According to r2SCAN on HSE06 geometries, a gold substitutional complexed with a carbon substitutional in diamond cubic Si (charge -1, spin 1, about C3v symmetry, nucleus: Si with 4 Si at 2.36 Å, 6.22 Å from the atom with the most spin, mean of 3 alike) (remark: the isotropic part lacks core polarization) has an isotropic ²⁹Si hyperfine coupling a of -7.93 MHz and an axial ²⁹Si hyperfine coupling b (A∥ = a + 2b) of -1.31 MHz.